Relaxed structures from a DFT study of these cases:
- a 2-atom Sn cluster on 4H-SiC(0001), with one H on each top Si atom
- a single Sn adatom on 4H-SiC(0001), with one H on each top Si atom
- a 3-atom Sn cluster on 4H-SiC(0001), with one H on each top Si atom
- a 4-atom Sn cluster on 4H-SiC(0001), with one H on each top Si atom
- a 5-atom Sn cluster on 4H-SiC(0001), with one H on each top Si atom
- a 6-atom Sn cluster on 4H-SiC(0001), with one H on each top Si atom

They can include metastable forms and reference structures, such as a clean host or a free molecule. Learned potentials proposed many of the starting structures, and made any amorphous part.

A slab (C48H24Si48Sn5), relaxed in r2SCAN+rVV10 with the first 36 atoms held:
125
Lattice="10.6518 0 0 -5.3259 9.2248 0 0 0 29.3" pbc="T T F"
H 0 0 2
H 5.326 0 2
H 2.663 1.537 2
H 7.989 1.537 2
H 0 3.075 2
H 5.326 3.075 2
H -2.663 4.612 2
H 2.663 4.612 2
H 0 6.15 2
H 5.326 6.15 2
H -2.663 7.687 2
H 2.663 7.687 2
C 0 0 3.098
C 5.326 0 3.098
C 2.663 1.537 3.098
C 7.989 1.537 3.098
C 0 3.075 3.098
C 5.326 3.075 3.098
C -2.663 4.612 3.098
C 2.663 4.612 3.098
C 0 6.15 3.098
C 5.326 6.15 3.098
C -2.663 7.687 3.098
C 2.663 7.687 3.098
Si 3.551 0 3.729
Si 8.876 0 3.729
Si 0.888 1.537 3.729
Si 6.214 1.537 3.729
Si -1.775 3.075 3.729
Si 3.551 3.075 3.729
Si 0.888 4.612 3.729
Si 6.214 4.612 3.729
Si -1.775 6.15 3.729
Si 3.551 6.15 3.729
Si -4.438 7.687 3.729
Si 0.888 7.687 3.729
C 3.552 0 5.617
C 8.876 0 5.617
C 0.888 1.537 5.617
C 6.214 1.538 5.617
C -1.775 3.075 5.617
C 3.552 3.075 5.617
C 0.888 4.612 5.617
C 6.214 4.613 5.617
C 3.551 6.15 5.617
C -1.775 6.15 5.617
C -4.438 7.687 5.617
C 0.888 7.687 5.617
Si 0 0 6.244
Si 5.327 0 6.245
Si 2.664 1.537 6.244
Si 7.99 1.538 6.245
Si 0 3.075 6.244
Si 5.327 3.075 6.245
Si -2.663 4.612 6.245
Si 2.664 4.612 6.245
Si 0 6.149 6.245
Si 5.326 6.15 6.245
Si -2.663 7.687 6.245
Si 2.663 7.687 6.245
C 0 -0.001 8.128
C 5.327 -0.001 8.129
C 2.665 1.537 8.127
C 7.989 1.537 8.128
C 0 3.075 8.127
C 5.327 3.075 8.129
C -2.663 4.614 8.129
C 2.664 4.613 8.128
C 5.326 6.15 8.129
C 0 6.15 8.128
C -2.662 7.687 8.128
C 2.663 7.686 8.128
Si 1.776 0 8.76
Si 7.103 0 8.763
Si -0.887 1.537 8.761
Si 4.44 1.537 8.761
Si 1.776 3.075 8.759
Si 7.103 3.075 8.763
Si -0.887 4.613 8.762
Si 4.439 4.612 8.763
Si 1.775 6.149 8.764
Si -3.551 6.15 8.763
Si -0.887 7.687 8.763
Si 4.438 7.687 8.762
C 7.102 -0.001 10.655
C -0.887 1.537 10.653
C 4.44 1.537 10.654
C 1.775 3.076 10.65
C 7.103 3.075 10.655
C -0.888 4.613 10.654
C 4.438 4.612 10.655
C -3.551 6.149 10.655
C 1.775 6.149 10.656
C -0.888 7.687 10.654
C 4.438 7.684 10.652
C -3.55 9.223 10.652
Si 2.662 1.538 11.259
Si 7.99 1.537 11.271
Si 0.001 3.075 11.264
Si 5.327 3.075 11.271
Si -2.663 4.612 11.272
Si 2.663 4.611 11.273
Si 5.326 6.149 11.273
Si 0 6.15 11.273
Si -2.662 7.687 11.272
Si 2.664 7.687 11.272
Si 0.001 9.224 11.27
Si 5.326 9.222 11.266
H 2.656 1.544 12.755
H 7.992 1.536 12.762
H 0.006 3.077 12.757
H 5.324 3.073 12.762
H -2.661 4.611 12.763
H 2.662 4.603 12.764
H -0.002 6.15 12.763
H 5.326 6.151 12.763
H -2.662 7.69 12.763
H 2.666 7.689 12.762
H 0 9.223 12.76
H 5.327 9.219 12.757
Sn 3.791 1.385 15.417
Sn 0.087 1.608 15.508
Sn -3.489 8.728 16.131
Sn 2.065 2.986 16.945
Sn 1.974 0.751 18.641

A slab (C48H24Si48Sn5, net moment 2 μB), relaxed in PBEsol with the first 36 atoms held:
125
Lattice="10.6518 0 0 -5.3259 9.2248 0 0 0 29.3" pbc="T T F"
H 0 0 2
H 5.326 0 2
H 2.663 1.537 2
H 7.989 1.537 2
H 0 3.075 2
H 5.326 3.075 2
H -2.663 4.612 2
H 2.663 4.612 2
H 0 6.15 2
H 5.326 6.15 2
H -2.663 7.687 2
H 2.663 7.687 2
C 0 0 3.098
C 5.326 0 3.098
C 2.663 1.537 3.098
C 7.989 1.537 3.098
C 0 3.075 3.098
C 5.326 3.075 3.098
C -2.663 4.612 3.098
C 2.663 4.612 3.098
C 0 6.15 3.098
C 5.326 6.15 3.098
C -2.663 7.687 3.098
C 2.663 7.687 3.098
Si 3.551 0 3.729
Si 8.876 0 3.729
Si 0.888 1.537 3.729
Si 6.214 1.537 3.729
Si -1.775 3.075 3.729
Si 3.551 3.075 3.729
Si 0.888 4.612 3.729
Si 6.214 4.612 3.729
Si -1.775 6.15 3.729
Si 3.551 6.15 3.729
Si -4.438 7.687 3.729
Si 0.888 7.687 3.729
C 3.551 -0.001 5.617
C 8.877 0 5.617
C 0.888 1.537 5.617
C 6.214 1.537 5.617
C -1.775 3.075 5.617
C 3.551 3.075 5.617
C 0.888 4.612 5.617
C 6.214 4.612 5.617
C -1.775 6.149 5.617
C 3.551 6.15 5.617
C -4.438 7.687 5.617
C 0.888 7.687 5.617
Si 0 0 6.247
Si 5.326 -0.001 6.247
Si 2.663 1.537 6.246
Si 7.989 1.537 6.247
Si 0 3.075 6.246
Si 5.326 3.075 6.247
Si -2.663 4.612 6.247
Si 2.663 4.612 6.246
Si 0 6.15 6.247
Si 5.326 6.15 6.247
Si -2.663 7.687 6.247
Si 2.663 7.687 6.247
C 0 -0.001 8.132
C 5.327 -0.001 8.132
C 2.663 1.537 8.131
C 7.989 1.537 8.132
C 0 3.075 8.131
C 5.326 3.075 8.132
C -2.663 4.612 8.132
C 2.664 4.613 8.131
C 0 6.15 8.132
C 5.326 6.15 8.132
C -2.662 7.687 8.132
C 2.663 7.687 8.132
Si 1.775 -0.001 8.766
Si 7.102 0 8.768
Si -0.888 1.537 8.766
Si 4.439 1.537 8.766
Si 1.776 3.075 8.763
Si 7.101 3.075 8.768
Si -0.888 4.612 8.766
Si 4.439 4.612 8.767
Si -3.55 6.15 8.768
Si 1.776 6.15 8.767
Si -0.887 7.687 8.768
Si 4.439 7.687 8.768
C 1.776 0 10.659
C 7.102 0 10.662
C -0.888 1.537 10.659
C 4.439 1.536 10.659
C 1.776 3.075 10.655
C 7.101 3.075 10.662
C -0.888 4.613 10.659
C 4.438 4.613 10.659
C 1.776 6.149 10.659
C -3.55 6.15 10.662
C -0.887 7.686 10.662
C 4.439 7.688 10.662
Si 0.001 0.001 11.279
Si 5.327 -0.001 11.28
Si 2.663 1.538 11.271
Si 7.989 1.538 11.279
Si 0.001 3.075 11.268
Si 5.325 3.075 11.276
Si -2.663 4.612 11.28
Si 2.663 4.612 11.278
Si 0.002 6.149 11.278
Si 5.326 6.149 11.28
Si -2.662 7.687 11.279
Si 2.663 7.687 11.28
H 0.006 0.01 12.784
H 5.322 0.004 12.784
H 2.66 1.539 12.785
H 7.994 1.541 12.783
H 0.003 3.073 12.783
H 5.318 3.075 12.788
H -2.658 4.611 12.784
H 2.662 4.609 12.785
H 0.005 6.141 12.789
H 5.323 6.144 12.783
H -2.663 7.694 12.783
H 2.66 7.682 12.783
Sn 2.607 1.453 15.542
Sn 0.046 2.885 15.472
Sn 5.01 2.993 15.759
Sn 2.566 4.402 15.855
Sn 0.071 5.722 15.866

A slab (C48H24Si48Sn5, net moment 2 μB), relaxed in rev-vdW-DF2 with the first 36 atoms held:
125
Lattice="10.6518 0 0 -5.3259 9.2248 0 0 0 29.3" pbc="T T F"
H 0 0 2
H 5.326 0 2
H 2.663 1.537 2
H 7.989 1.537 2
H 0 3.075 2
H 5.326 3.075 2
H -2.663 4.612 2
H 2.663 4.612 2
H 0 6.15 2
H 5.326 6.15 2
H -2.663 7.687 2
H 2.663 7.687 2
C 0 0 3.098
C 5.326 0 3.098
C 2.663 1.537 3.098
C 7.989 1.537 3.098
C 0 3.075 3.098
C 5.326 3.075 3.098
C -2.663 4.612 3.098
C 2.663 4.612 3.098
C 0 6.15 3.098
C 5.326 6.15 3.098
C -2.663 7.687 3.098
C 2.663 7.687 3.098
Si 3.551 0 3.729
Si 8.876 0 3.729
Si 0.888 1.537 3.729
Si 6.214 1.537 3.729
Si -1.775 3.075 3.729
Si 3.551 3.075 3.729
Si 0.888 4.612 3.729
Si 6.214 4.612 3.729
Si -1.775 6.15 3.729
Si 3.551 6.15 3.729
Si -4.438 7.687 3.729
Si 0.888 7.687 3.729
C 3.551 -0.001 5.624
C 8.877 0 5.625
C 0.888 1.537 5.624
C 6.214 1.537 5.624
C -1.776 3.075 5.624
C 3.551 3.075 5.624
C 0.888 4.612 5.624
C 6.214 4.612 5.624
C -1.775 6.15 5.624
C 3.551 6.15 5.624
C -4.438 7.687 5.625
C 0.888 7.687 5.624
Si 0 0 6.26
Si 5.327 -0.001 6.26
Si 2.664 1.537 6.258
Si 7.989 1.537 6.26
Si 0 3.075 6.258
Si 5.326 3.075 6.259
Si -2.663 4.612 6.259
Si 2.663 4.613 6.258
Si 0 6.15 6.259
Si 5.326 6.15 6.26
Si -2.663 7.687 6.26
Si 2.664 7.688 6.26
C 2.664 1.536 8.148
C -0.001 3.075 8.149
C 5.327 3.075 8.15
C 2.664 4.613 8.148
C 0 6.15 8.149
C 0 -0.001 8.15
C 5.327 -0.001 8.15
C 7.989 1.537 8.151
C -2.664 4.613 8.15
C 5.327 6.151 8.15
C -2.663 7.687 8.15
C 2.664 7.688 8.151
Si 1.775 -0.001 8.79
Si 7.102 0 8.793
Si -0.888 1.537 8.79
Si 4.439 1.536 8.788
Si 1.776 3.075 8.784
Si 7.102 3.075 8.79
Si -0.888 4.613 8.787
Si 4.439 4.613 8.788
Si -3.551 6.15 8.792
Si 1.775 6.151 8.788
Si -0.888 7.688 8.791
Si 4.438 7.687 8.793
C 1.775 -0.001 10.689
C 7.102 0 10.694
C -0.888 1.537 10.69
C 4.439 1.536 10.687
C 1.777 3.074 10.681
C 7.102 3.075 10.691
C -0.888 4.614 10.687
C 4.439 4.614 10.687
C -3.551 6.15 10.693
C 1.775 6.151 10.686
C -0.888 7.688 10.691
C 4.439 7.688 10.694
Si 0.001 0 11.317
Si 5.326 0 11.318
Si 2.663 1.537 11.307
Si 7.989 1.538 11.318
Si 0.002 3.076 11.301
Si 5.325 3.075 11.306
Si -2.663 4.613 11.317
Si 2.663 4.612 11.306
Si 5.326 6.149 11.318
Si 0.001 6.15 11.312
Si -2.663 7.688 11.317
Si 2.663 7.686 11.319
H 0.006 0.006 12.819
H 5.322 0.003 12.819
H 2.662 1.538 12.811
H 7.991 1.541 12.819
H 0.009 3.08 12.808
H 5.32 3.076 12.812
H -2.657 4.612 12.818
H 2.659 4.611 12.807
H 0.004 6.147 12.815
H 5.321 6.143 12.82
H -2.662 7.692 12.818
H 2.66 7.677 12.82
Sn 0.067 2.914 15.618
Sn 5.104 3.123 15.772
Sn 2.6 4.531 15.84
Sn 2.69 1.53 15.898
Sn 0.049 5.806 15.995

A slab (C48H24Si48Sn5), relaxed in PBEsol with the first 36 atoms held:
125
Lattice="10.6518 0 0 -5.3259 9.2248 0 0 0 29.3" pbc="T T F"
H 0 0 2
H 5.326 0 2
H 2.663 1.537 2
H 7.989 1.537 2
H 0 3.075 2
H 5.326 3.075 2
H -2.663 4.612 2
H 2.663 4.612 2
H 0 6.15 2
H 5.326 6.15 2
H -2.663 7.687 2
H 2.663 7.687 2
C 0 0 3.098
C 5.326 0 3.098
C 2.663 1.537 3.098
C 7.989 1.537 3.098
C 0 3.075 3.098
C 5.326 3.075 3.098
C -2.663 4.612 3.098
C 2.663 4.612 3.098
C 0 6.15 3.098
C 5.326 6.15 3.098
C -2.663 7.687 3.098
C 2.663 7.687 3.098
Si 3.551 0 3.729
Si 8.876 0 3.729
Si 0.888 1.537 3.729
Si 6.214 1.537 3.729
Si -1.775 3.075 3.729
Si 3.551 3.075 3.729
Si 0.888 4.612 3.729
Si 6.214 4.612 3.729
Si -1.775 6.15 3.729
Si 3.551 6.15 3.729
Si -4.438 7.687 3.729
Si 0.888 7.687 3.729
C 3.551 0 5.617
C 8.876 0 5.617
C 0.888 1.537 5.617
C 6.214 1.537 5.617
C -1.775 3.075 5.617
C 3.551 3.075 5.617
C 0.888 4.612 5.617
C 6.214 4.612 5.617
C -1.775 6.15 5.617
C 3.551 6.15 5.617
C -4.438 7.687 5.617
C 0.888 7.687 5.617
Si 0 0 6.246
Si 5.326 0 6.247
Si 2.664 1.538 6.247
Si 7.989 1.538 6.247
Si 0 3.075 6.246
Si 5.327 3.075 6.247
Si -2.663 4.612 6.247
Si 2.664 4.613 6.247
Si 0 6.15 6.247
Si 5.327 6.15 6.247
Si -2.662 7.688 6.247
Si 2.663 7.687 6.247
C 0 0 8.131
C 5.326 0 8.132
C 2.664 1.538 8.131
C 7.989 1.538 8.132
C 0.001 3.075 8.131
C 5.327 3.076 8.132
C -2.663 4.613 8.131
C 2.664 4.613 8.132
C 0.001 6.151 8.131
C 5.327 6.15 8.132
C -2.663 7.688 8.131
C 2.663 7.688 8.132
Si 1.776 0.001 8.765
Si 7.102 0 8.768
Si -0.887 1.538 8.765
Si 4.439 1.538 8.767
Si 1.776 3.076 8.765
Si 7.102 3.075 8.767
Si -0.887 4.613 8.764
Si 4.439 4.613 8.768
Si -3.55 6.151 8.767
Si 1.776 6.15 8.767
Si -0.887 7.688 8.768
Si 4.439 7.688 8.767
C 1.776 0 10.657
C 7.102 0 10.66
C -0.888 1.537 10.659
C 4.44 1.538 10.66
C 1.778 3.076 10.659
C 7.102 3.075 10.66
C -0.888 4.614 10.657
C 4.439 4.613 10.661
C -3.551 6.151 10.66
C 1.776 6.15 10.66
C -0.888 7.688 10.661
C 4.438 7.687 10.659
Si 0.001 -0.001 11.274
Si 5.327 0 11.278
Si 2.664 1.537 11.274
Si 7.989 1.538 11.279
Si 0 3.076 11.266
Si 5.327 3.076 11.279
Si -2.663 4.613 11.276
Si 2.664 4.614 11.28
Si 0 6.15 11.276
Si 5.326 6.15 11.279
Si -2.663 7.688 11.278
Si 2.663 7.688 11.278
H 0.007 0.004 12.782
H 5.327 0.001 12.781
H 2.654 1.533 12.783
H 7.994 1.541 12.783
H 0 3.081 12.783
H 5.327 3.075 12.781
H -2.653 4.61 12.782
H 2.659 4.61 12.783
H -0.003 6.14 12.782
H 5.326 6.151 12.782
H -2.667 7.695 12.782
H 2.664 7.688 12.781
Sn -0.604 3.94 15.297
Sn 1.318 0.825 15.397
Sn 9.369 1.401 16.271
Sn 1.745 3.282 16.679
Sn -0.007 2.261 18.612

A slab (C48H24Si48Sn5), relaxed in rev-vdW-DF2 with the first 36 atoms held:
125
Lattice="10.6518 0 0 -5.3259 9.2248 0 0 0 29.3" pbc="T T F"
H 0 0 2
H 5.326 0 2
H 2.663 1.537 2
H 7.989 1.537 2
H 0 3.075 2
H 5.326 3.075 2
H -2.663 4.612 2
H 2.663 4.612 2
H 0 6.15 2
H 5.326 6.15 2
H -2.663 7.687 2
H 2.663 7.687 2
C 0 0 3.098
C 5.326 0 3.098
C 2.663 1.537 3.098
C 7.989 1.537 3.098
C 0 3.075 3.098
C 5.326 3.075 3.098
C -2.663 4.612 3.098
C 2.663 4.612 3.098
C 0 6.15 3.098
C 5.326 6.15 3.098
C -2.663 7.687 3.098
C 2.663 7.687 3.098
Si 3.551 0 3.729
Si 8.876 0 3.729
Si 0.888 1.537 3.729
Si 6.214 1.537 3.729
Si -1.775 3.075 3.729
Si 3.551 3.075 3.729
Si 0.888 4.612 3.729
Si 6.214 4.612 3.729
Si -1.775 6.15 3.729
Si 3.551 6.15 3.729
Si -4.438 7.687 3.729
Si 0.888 7.687 3.729
C 3.551 0 5.624
C 8.876 0 5.624
C 0.888 1.537 5.624
C 6.213 1.537 5.624
C -1.775 3.074 5.624
C 3.551 3.075 5.624
C 0.888 4.612 5.624
C 6.214 4.612 5.624
C -1.775 6.15 5.624
C 3.551 6.15 5.624
C -4.438 7.688 5.624
C 0.888 7.687 5.624
Si 0 0 6.259
Si 5.326 0 6.259
Si 2.663 1.538 6.259
Si 7.989 1.537 6.259
Si 0 3.075 6.258
Si 5.326 3.075 6.259
Si -2.663 4.612 6.259
Si 2.664 4.613 6.259
Si 0 6.149 6.259
Si 5.326 6.15 6.259
Si -2.663 7.687 6.259
Si 2.663 7.687 6.259
C 0 -0.001 8.149
C 5.326 -0.001 8.15
C 2.664 1.538 8.149
C 7.988 1.536 8.15
C 0 3.075 8.149
C 5.326 3.075 8.149
C -2.663 4.612 8.149
C 2.664 4.613 8.149
C 0 6.15 8.149
C 5.326 6.15 8.149
C -2.664 7.688 8.149
C 2.663 7.687 8.149
Si 1.776 0 8.789
Si 7.101 -0.001 8.79
Si -0.888 1.537 8.787
Si 4.439 1.538 8.789
Si 1.776 3.076 8.787
Si 7.101 3.075 8.789
Si -0.888 4.613 8.788
Si 4.439 4.613 8.791
Si 1.775 6.15 8.79
Si -3.55 6.15 8.789
Si -0.888 7.687 8.789
Si 4.438 7.687 8.789
C 1.776 0.001 10.689
C 7.101 0 10.69
C 4.44 1.538 10.688
C 9.763 1.537 10.686
C 1.778 3.076 10.686
C 7.102 3.075 10.688
C -0.889 4.614 10.688
C 4.439 4.613 10.691
C 1.775 6.15 10.689
C -3.552 6.152 10.688
C -0.888 7.688 10.689
C 4.438 7.686 10.687
Si 5.326 0 11.314
Si 2.665 1.538 11.308
Si 7.989 1.537 11.314
Si 0.001 3.075 11.3
Si 5.327 3.075 11.314
Si 2.663 4.613 11.315
Si 7.987 4.614 11.31
Si 0 6.151 11.312
Si 5.325 6.151 11.315
Si -2.663 7.688 11.314
Si 2.663 7.687 11.314
Si 5.325 9.223 11.309
H 5.324 0.002 12.815
H 10.647 -0.001 12.81
H 2.664 1.543 12.811
H 7.993 1.54 12.815
H 0.006 3.072 12.807
H 5.327 3.073 12.815
H 2.657 4.608 12.816
H 7.986 4.613 12.811
H 0 6.15 12.813
H 5.326 6.154 12.816
H -2.664 7.688 12.815
H 2.665 7.688 12.815
Sn -0.613 3.963 15.433
Sn 1.357 0.76 15.522
Sn 9.369 1.37 16.371
Sn 1.777 3.263 16.792
Sn 0.002 2.229 18.752

A slab (C48H24Si48Sn6, net moment 2 μB), relaxed in r2SCAN+rVV10 with the first 36 atoms held:
126
Lattice="10.6518 0 0 -5.3259 9.2248 0 0 0 29.3" pbc="T T F"
H 0 0 2
H 5.326 0 2
H 2.663 1.537 2
H 7.989 1.537 2
H 0 3.075 2
H 5.326 3.075 2
H -2.663 4.612 2
H 2.663 4.612 2
H 0 6.15 2
H 5.326 6.15 2
H -2.663 7.687 2
H 2.663 7.687 2
C 0 0 3.098
C 5.326 0 3.098
C 2.663 1.537 3.098
C 7.989 1.537 3.098
C 0 3.075 3.098
C 5.326 3.075 3.098
C -2.663 4.612 3.098
C 2.663 4.612 3.098
C 0 6.15 3.098
C 5.326 6.15 3.098
C -2.663 7.687 3.098
C 2.663 7.687 3.098
Si 3.551 0 3.729
Si 8.876 0 3.729
Si 0.888 1.537 3.729
Si 6.214 1.537 3.729
Si -1.775 3.075 3.729
Si 3.551 3.075 3.729
Si 0.888 4.612 3.729
Si 6.214 4.612 3.729
Si -1.775 6.15 3.729
Si 3.551 6.15 3.729
Si -4.438 7.687 3.729
Si 0.888 7.687 3.729
C 3.55 0 5.617
C 0.887 1.537 5.617
C 6.213 1.536 5.617
C -1.776 3.074 5.617
C 3.551 3.074 5.617
C 0.888 4.612 5.617
C 6.214 4.612 5.617
C -1.776 6.149 5.617
C 3.552 6.149 5.617
C -4.439 7.687 5.617
C 0.888 7.687 5.617
C 3.55 9.224 5.617
Si 2.662 1.537 6.245
Si 7.988 1.536 6.245
Si -0.001 3.074 6.244
Si 5.326 3.074 6.245
Si -2.663 4.611 6.245
Si 2.663 4.611 6.244
Si 0 6.148 6.244
Si 5.326 6.148 6.245
Si -2.664 7.686 6.245
Si 2.662 7.685 6.245
Si -0.001 9.223 6.244
Si 5.325 9.224 6.245
C 2.661 1.536 8.129
C 7.988 1.534 8.129
C -0.001 3.073 8.128
C 5.325 3.074 8.129
C 2.663 4.61 8.129
C 7.987 4.611 8.129
C -0.001 6.147 8.129
C 5.326 6.148 8.13
C -2.665 7.686 8.129
C 2.663 7.684 8.129
C -0.002 9.222 8.128
C 5.324 9.223 8.129
Si 4.437 1.535 8.761
Si 9.763 1.535 8.762
Si 1.773 3.074 8.763
Si 7.1 3.072 8.761
Si -0.89 4.609 8.763
Si 4.438 4.611 8.764
Si 1.774 6.146 8.762
Si 7.1 6.147 8.765
Si -0.89 7.683 8.761
Si 4.437 7.684 8.764
Si -3.553 9.223 8.763
Si 1.773 9.221 8.76
C 4.437 1.535 10.652
C 9.763 1.534 10.654
C 1.775 3.073 10.656
C 7.1 3.073 10.653
C -0.89 4.61 10.656
C 4.438 4.61 10.657
C 1.774 6.148 10.656
C 7.1 6.149 10.659
C -0.89 7.685 10.653
C 4.437 7.686 10.658
C -3.552 9.222 10.656
C 1.773 9.22 10.651
Si 10.651 -0.001 11.275
Si 2.662 1.535 11.269
Si 7.987 1.534 11.265
Si -0.001 3.073 11.27
Si 5.326 3.072 11.27
Si 2.663 4.611 11.273
Si 7.987 4.61 11.273
Si -0.001 6.149 11.268
Si 5.325 6.148 11.275
Si -2.663 7.687 11.274
Si 2.662 7.686 11.272
Si -0.001 9.223 11.267
H 10.649 0.003 12.768
H 2.663 1.534 12.762
H 7.985 1.532 12.757
H 0 3.072 12.763
H 5.328 3.068 12.764
H 2.659 4.609 12.767
H 7.988 4.605 12.766
H 5.324 6.147 12.767
H -0.004 6.15 12.762
H -2.657 7.688 12.767
H 2.659 7.69 12.765
H 0.001 9.224 12.758
Sn 3.109 2.116 15.838
Sn -0.951 8.831 15.772
Sn 8.734 2.173 15.875
Sn 5.913 2.3 15.933
Sn 0.584 6.464 15.876
Sn 2.174 8.827 15.894

A slab (C48H24Si48Sn6, net moment 2 μB), relaxed in r2SCAN+rVV10 with the first 36 atoms held:
126
Lattice="10.6518 0 0 -5.3259 9.2248 0 0 0 29.3" pbc="T T F"
H 0 0 2
H 5.326 0 2
H 2.663 1.537 2
H 7.989 1.537 2
H 0 3.075 2
H 5.326 3.075 2
H -2.663 4.612 2
H 2.663 4.612 2
H 0 6.15 2
H 5.326 6.15 2
H -2.663 7.687 2
H 2.663 7.687 2
C 0 0 3.098
C 5.326 0 3.098
C 2.663 1.537 3.098
C 7.989 1.537 3.098
C 0 3.075 3.098
C 5.326 3.075 3.098
C -2.663 4.612 3.098
C 2.663 4.612 3.098
C 0 6.15 3.098
C 5.326 6.15 3.098
C -2.663 7.687 3.098
C 2.663 7.687 3.098
Si 3.551 0 3.729
Si 8.876 0 3.729
Si 0.888 1.537 3.729
Si 6.214 1.537 3.729
Si -1.775 3.075 3.729
Si 3.551 3.075 3.729
Si 0.888 4.612 3.729
Si 6.214 4.612 3.729
Si -1.775 6.15 3.729
Si 3.551 6.15 3.729
Si -4.438 7.687 3.729
Si 0.888 7.687 3.729
C 8.876 0 5.617
C 0.888 1.537 5.617
C 6.214 1.537 5.617
C -1.775 3.075 5.617
C 3.55 3.074 5.617
C 0.888 4.611 5.617
C 6.214 4.612 5.617
C -1.775 6.149 5.617
C 3.551 6.149 5.617
C -4.438 7.687 5.617
C 0.888 7.686 5.617
C -1.775 9.224 5.617
Si 2.663 1.536 6.245
Si 7.989 1.536 6.245
Si -0.001 3.073 6.245
Si 5.325 3.074 6.245
Si 2.663 4.611 6.245
Si 7.988 4.611 6.245
Si 0 6.148 6.244
Si 5.326 6.149 6.245
Si -2.663 7.685 6.245
Si 2.663 7.686 6.244
Si 0 9.223 6.244
Si 5.325 9.223 6.245
C 2.662 1.535 8.129
C 7.989 1.536 8.129
C -0.001 3.073 8.13
C 5.324 3.074 8.129
C 2.661 4.61 8.129
C 7.989 4.611 8.13
C -0.001 6.146 8.129
C 5.325 6.148 8.129
C -2.663 7.684 8.129
C 2.663 7.684 8.129
C -0.001 9.222 8.128
C 5.326 9.222 8.129
Si 4.437 1.534 8.76
Si 9.764 1.534 8.763
Si 1.774 3.072 8.764
Si 7.1 3.073 8.761
Si -0.889 4.609 8.765
Si 4.436 4.611 8.762
Si 1.774 6.146 8.763
Si 7.1 6.147 8.764
Si -0.888 7.683 8.762
Si 4.438 7.685 8.763
Si -3.552 9.221 8.763
Si 1.775 9.222 8.76
C 4.437 1.535 10.651
C 9.763 1.536 10.656
C 1.775 3.072 10.658
C 7.099 3.074 10.652
C -0.889 4.609 10.659
C 4.437 4.61 10.655
C 1.774 6.146 10.656
C 7.1 6.146 10.657
C -0.888 7.684 10.654
C 4.438 7.686 10.656
C -3.551 9.222 10.656
C 1.775 9.223 10.651
Si 2.664 1.535 11.272
Si 7.987 1.537 11.268
Si 0 3.073 11.276
Si 5.324 3.073 11.268
Si 2.663 4.61 11.275
Si 7.988 4.61 11.275
Si 0 6.148 11.275
Si 5.325 6.148 11.272
Si -2.662 7.685 11.271
Si 2.662 7.686 11.268
Si -5.326 9.224 11.272
Si 0 9.223 11.265
H 5.327 0 12.758
H 2.668 1.534 12.764
H 7.983 1.538 12.762
H -0.002 3.069 12.768
H 5.324 3.068 12.759
H 2.668 4.61 12.768
H 7.983 4.606 12.768
H 5.323 6.148 12.766
H -0.001 6.154 12.767
H -2.661 7.684 12.764
H 2.66 7.687 12.761
H 5.325 9.222 12.766
Sn 0.323 8.5 15.773
Sn 3.131 8.607 15.814
Sn 7.263 1.93 15.906
Sn 4.132 2.003 15.904
Sn 5.772 4.333 15.881
Sn -2.49 8.69 15.88
